Computed values

Compound & Case & Functional & Remark & Reaction energy of the ligand's uptake [eV] \\
\hline
fluorinated monoclinic ZrO2(-111), with 18.0 F per nm² & reaction Zr(OCH3)3* + F* + Si(CH3)3(OCH3)(g) → Zr(OCH3)4* + SiF(CH3)3(g) at a top Zr atom (originally bonded to 6 F; already out on the surface, 6.4 Å from its lattice site), in a rebuilt form of the surface, 1.33 nm² cell & ωB97M-V//r2SCAN+rVV10 & not checked against measurements; includes a rearrangement of the surface; the surface has many rebuilt forms, and lower ones may exist; the surface is metastable, as it has a lower form & -0.27 \\